| compound | functional | O adsorption energy from 1/2 to 1 ML [eV] |
|---|---|---|
| oxygen on a monolayer of Pt on Pd(111) | RPA (VASP, free layers: 2, k points: 12, layers: 4) | 0.69 |